[rev-vdW-DF2] amorphous InGaZnO4 surface carrying 6.9 × 10¹⁴ OH/cm², band of the antisymmetric C-H stretch of CH3 bonded to Si (6 modes per cell) at the reacting site after the step O-H* + SiMe3(NMe2) → O-SiMe3* + HNMe2, cell area 1.2 nm² (remark: such values missed their lab check in r2SCAN+rVV10; one small patch, and a learned potential made the glass; the product may have lower forms): mean harmonic wavenumber weighted by IR intensity = 3004 cm-1
[r2SCAN+rVV10] (101) surface of α-cristobalite SiO2 with 4.9 Q³ silanols/nm², band of the Si-O stretch of OH bonded to In and Si (one mode per cell) at the reacting site after the step In-O-H* + HfCl4 → In-O-HfCl3* + HCl (earlier: InMe3 binds at O-H and loses Me as CH4, then H2O replaces the grafted group's Me with OH, releasing CH4 (twice)), cell area 1.6 nm² (remark: such values missed their lab check in r2SCAN+rVV10; the product may have lower forms): harmonic vibrational wavenumber ν̃ = 847 cm-1
[DFT-PBEsol] clean Ir(111), band of the rock of CH3 bonded to Ir (mixed with the rock of CH3 bonded to Ga; 2 modes per cell) at the reacting site after the step GaMe3 → GaMe2* + Me*, cell area 1.0 nm² (remark: such values missed their lab check in r2SCAN+rVV10; the product may have lower forms): mean harmonic wavenumber weighted by IR intensity = 724 cm-1
[rev-vdW-DF2] clean Ru(0001), band of the symmetric C-H stretch of CH3 bonded to three Ru (2 modes per cell) at the reacting site before the step AlMe2* → AlMe* + Me* (earlier: AlMe3 monomer dissociates at its bond to Me), cell area 1.0 nm² (remark: such values missed their lab check in r2SCAN+rVV10; one Me had left the Al atom beforehand, which the equation doesn't show; other bonds also changed, which the equation doesn't show): mean harmonic wavenumber weighted by IR intensity = 2685 cm-1